Calculated properties

β-trisilicon tetranitride(0001) (P63/m), thickness t = 5.8 Å by BLYP (remark: doubtful: it includes the strain energy of another functional's geometry) → surface energy 2.50 J/m^2; vs observed: Si3N4 (phase not stated): mean surface energy 1.8 J/m² (powder, clean, not oxidised)
W3Ta2(010) (Fmmm), thickness t = 6.8 Å by GGA-PBE (remark: doubtful: it includes the strain energy of another functional's geometry) → surface energy 2.94 J/m^2
ordered W0.5Mo0.5S1.5Se0.5 (P3m1) by DFT-LDA → theoretical largest spacing between adjacent energy levels near the Fermi level 0.673 eV, theoretical HOMO-LUMO gap 0.673 eV
In4As2NSb (Pm) by PET-MAD-S 1.6 (machine-learned potential) → volume 25.9 Å^3/atom
HfTa2C3 (C2/m) by r²SCAN → lattice parameter along the a axis 5.529 angstrom, length of lattice vector b 9.574 angstrom, lattice parameter c 3.191 angstrom
trirutile magnesium ditantalate(100), thickness t = 4.8 Å by GGA-PBE → surface energy 0.97 J/m^2
AgBiS2 (R-3m), (11-20) surface, 8.0 Å film by GGA-PBE → CBM depth below vacuum 3.83 eV
fergusonite YNbO4 (C2/c), Zr substituting for Nb, 1 in 4 by GGA-PBEsol → substitution energy E_sub 0.88 eV
BiSnSbTe4 (C2/m) by r²SCAN → volume 32.6 Å^3/atom
PbO (plumbous oxide), Al substitutional on Pb in a sheet, Al doping level: 6.25% by PBE+D3(BJ) → theoretical largest spacing between adjacent energy levels near the Fermi level 2.617 eV, theoretical HOMO-LUMO gap 0.000 eV
ordered Mo0.75W0.25S3 (P4) by r2SCAN+D3(BJ) → volume 23.6 Å^3/atom
Hf4ZrC5 (Immm) by PET-MAD-S 1.6 (machine-learned potential) → shear modulus (VRH average) 171.5 GPa, VRH Young's modulus 406.5 GPa, frequency of the highest optical mode at Γ in the computed cell 629.1 1/cm, Poisson's ratio (Voigt–Reuss–Hill average) 0.185, aggregate compressional wave velocity VP 6.245 km s⁻¹, polycrystalline transverse sound velocity 3.883 km s⁻¹
pilsenite (Bi4Te3), P substitutional on Te (3-fold site), 1 out of 12 by DFT-LDA (remark: doubtful: it includes the strain energy of another functional's geometry) → substitution energy E_sub 0.97 eV
PbSiGe2 (Pmm2), P substitutional on Si, P doping level: 12.5% by GGA-PBEsol (remark: doubtful) → electronic DOS in a window of about ±0.4 eV centered on the Fermi energy 0.160 states/eV per atom
SnSSe (P3m1), sheet, 2 layers by revPBE+D3(BJ) → ionization potential (IP) 5.87 eV
Ta6CN2 (P-31m) by GGA-PBEsol → theoretical bandgap 0.00 eV
Nb2WCN2 (P3m1), neutral Nb vacancy (next to 3 C and 3 N), 24-atom cell, from the pure elements by PET-MAD-S 1.6 (machine-learned potential) → energy of formation 3.62 eV
GeTi3O8 (C222), N substitutional on O (site 1 of 3), N doping level: 12.5% by GGA-PBEsol → net spin magnetic moment per cell 1 Bohr magnetons, maximum local spin moment 0.505 Bohr magnetons
ordered In2.5Al0.5N2As (Cm) by GGA-PBE → formation energy from the elements -0.01 eV per atom
VNb3N4(11-20) (P-6m2), thickness t = 7.3 Å by GGA-PBE → electronic DOS in a window of about ±0.2 eV centered on the Fermi energy 0.621 states/eV per atom
AlMn2Sb(001) (P21), thickness t = 9.9 Å by revPBE → WF 3.82 eV
BiSbSeTe2 (R3m), sheet, 1 layer by PBEsol+D3(BJ)+SOC (remark: doubtful: it includes the strain energy of another functional's geometry) → formation energy from the elements -0.06 eV per atom
Na3As-type trirubidium antimonide, Se substitutional on Sb, 1 out of 6 by PET-OMat-S (machine-learned potential) → substitution energy E_sub -1.30 eV
VHfH4 (R-3m) by GGA-PBE → volume 7.7 Å^3/atom
tetragonal silver gallium disulfide(110), thickness t = 10.0 Å by r²SCAN → surface energy 0.46 J/m^2
ordered Sr0.5Ca0.5Te(110) (P4/mmm), thickness t = 19.4 Å by HSE06@PBE → theoretical bandgap 2.59 eV
Cu2AsBr (P3m1), (11-20) surface, 3.5 Å film by GGA-PBEsol (remark: doubtful) → electronic DOS in a window of about ±0.2 eV centered on the Fermi energy 0.252 states/eV per atom
In3AlBP5 (Cm) by SevenNet-0 (machine-learned potential) → shear modulus (VRH average) 26.01 GPa, VRH Young's modulus 69.56 GPa, frequency of the highest optical mode at Γ in the computed cell 567.7 1/cm, Poisson's ratio (Voigt–Reuss–Hill average) 0.337, empirical-model Hv 3.928 GPa, aggregate compressional wave velocity VP 5.056 km s⁻¹
TlCl (Cmcm), Te substituting for Cl, 1 in 12 by r²SCAN → substitution energy E_sub 2.82 eV
GePbSi2C3Sn (Cm) by GGA-PBEsol → volume 15.7 Å^3/atom
IrNi3 (Pm-3m) by GGA-PBE → density ρ 12.95 g/cm³, average nearest-neighbor distance ⟨dNN⟩ 2.556 angstrom, lattice parameter along the a axis 3.615 angstrom, mean separation ⟨d⟩ between iridium and its 12 closest neighbors 2.556 angstrom, mean separation ⟨d⟩ between nickel and its 12 closest neighbors 2.556 angstrom
ordered Sc0.5Al0.5N(010) (C2/m), thickness t = 7.6 Å by GGA-PBEsol → CBM depth below vacuum 3.20 eV